Calculated properties

With r2SCAN, we obtain for K3CuF5 [P-1] a mass density of 3.11 g/cc and an energy of cohesion of 3.81 eV atom⁻¹.

Calculations on WRh [#51] with r2SCAN yield a mass density of 16.29 g/cc, a signed distance to the hull of all other phases (positive above) of 55 meV atom⁻¹, an energy of cohesion of 6.85 eV atom⁻¹ and a total density of states (TDOS) at EF of 0.69 per eV per atom.

With r2SCAN, we obtain for La₄N₃F₃ [#51] a mass density of 6.54 g/cc and an energy of cohesion of 5.92 eV atom⁻¹.

Calculations on Mg3Fe2O5 [Cm] with r2SCAN+U yield a mass density of 4.41 g/cc, a signed distance to the hull of all other phases (positive above) of 44 meV atom⁻¹ and a total density of states (TDOS) at EF of 0.11 per eV per atom.

Calculations on Ni₂FeCl₇ [#1] with r2SCAN+rVV10 yield a mass density of 3.36 g/cc, a signed distance to the hull of all other phases (positive above) of 32 meV atom⁻¹ and an energy of cohesion of 3.50 eV atom⁻¹.

Calculations on lithium tetrathioantimonate (Li₃SbS₄) [#217] with r2SCAN yield a mass density of 2.79 g/cc, a signed distance to the hull of all other phases (positive above) of 156 meV atom⁻¹ and an energy of cohesion of 3.23 eV atom⁻¹.

With r2SCAN+rVV10, we obtain for Rb₂SnSb₂ [#72] a mass density of 4.16 g/cc, a signed distance to the hull of all other phases (positive above) of 20 meV atom⁻¹ and an energy of cohesion of 2.61 eV atom⁻¹.

With r2SCAN, we obtain for TcMnB [#180] a mass density of 8.46 g/cc, a signed distance to the hull of all other phases (positive above) of -16 meV atom⁻¹, an energy of cohesion of 5.59 eV atom⁻¹ and a total density of states (TDOS) at EF of 0.32 per eV per atom.